Computed values

Task: estimate the DFT (LDA) result for PdAu$_6$Sn (I4/mmm, No. 139).
Answer: formation enthalpy -0.12 eV per atom

Task: estimate the DFT (r2SCAN) result for Ba$_3$C (Cmme, No. 67).
Answer: D(E) averaged from about 0.2 eV below to about 0.2 eV above E$_F$ 1.368 states/eV per atom

Q: What does DFT-PBEsol give for SrRh$_2$Si$_2$ (I4/mmm, No. 139)?
A: The elastic stiffness coefficient c$_{33}$ is 128.8 GPa, the elastic stiffness coefficient c$_{44}$ is 81.60 GPa, the highest zone-center phonon frequency of the computed cell is 368.0 cm-1, the isotropic Poisson ratio (VRH) is 0.213, the longitudinal wave speed c$_L$ in a polycrystal is 5.645 km s⁻¹ and the shear sound speed (polycrystalline) is 3.409 km s⁻¹.

Task: estimate the DFT-PBEsol result for MgBeHg$_2$Te$_4$ (P3m1, No. 156).
Answer: mass per unit volume 6.295 g/cc, average nearest-neighbor distance ⟨d$_{NN}$⟩ 2.669 angstrom, lattice constant a 4.425 angstrom, c-axis length 14.70 angstrom and average nearest-neighbor distance at the 4-coordinate Hg site 2.784 angstrom